## CsSrLaBr₆ (P3̄1c, #163)
r²SCAN + spin-orbit coupling results
r2SCAN gap with SOC: 4.43 eV

## RbLi₆TaO₆ (R3̄m, #166)
r²SCAN + spin-orbit coupling results
r2SCAN gap with SOC: 4.90 eV